DFT results

hexagonal Cu$_{2}$AsCl [P$\bar{6}$m2, no. 187], at 6 GPa; LDA; volume: 16.8 Å³/atom
SiGe [P21/m], +2.4% biaxial strain in the (001) plane; PBEsol; strain energy E$_{s}$: 13.63 meV per atom; average of the two in-plane principal stresses (tension taken as positive): 4.133 GPa
orthorhombic trimanganese tetroxide [Fdd2, no. 43], uniaxial ε_[001] = -2.4%, ε$_{⊥}$ = 0; PBEsol; magnetic moment: 0.00 μB per atom [observed: unstrained Mn3O4 (spinel): saturation moment per atom 0.264 μB]
Sr2SnZrO6 [Amm2], at 4 GPa; SevenNet-l3i5 (machine-learned potential); volume: 14.0 Å³/atom